the (01-12) Sr3ZnPtO6 surface (space group R-3c, rhombohedral) (O-terminated, with Sr beneath, from the bulk band edges) was studied in r2SCAN, where its IP equals 5.04 eV.